Relaxed structures from a DFT study of the gas-phase protolysis WCl6 + CH3C(O)OH → W(CH3C(O)O)Cl5 + HCl

They can include metastable forms and fragments. Learned potentials proposed many of the starting structures.

A free molecule (2 C, 5 Cl, 3 H, 2 O and 1 W atoms, singlet), relaxed in ωB97X-D3(BJ):
13
pbc="F F F"
W 0.35 -0.547 1.541
C -0.829 0.568 -1.922
H -0.725 0.87 -2.97
H -0.95 -0.524 -1.851
H -1.716 1.03 -1.465
C 0.398 0.965 -1.162
O 1.413 1.433 -1.561
O 0.251 0.721 0.211
Cl 0.466 -2.285 3.009
Cl 2.488 0.01 2.077
Cl -0.421 0.919 3.093
Cl -1.824 -1.182 1.109
Cl 1.101 -1.977 -0.108
